Co(CO)(NO)_ad on the CoAl(110) facet terminated by both Al and Co and already bearing O adatoms at an areal density of 11.0 nm⁻², 0.91 nm² cell
functional: rev-vdW-DF2
remark: the surface itself rearranges
adsorbate C–O bond length: 1.24 angstrom
adsorbate Co–N bond length: 1.62 angstrom
adsorbate N–O bond length: 1.16 angstrom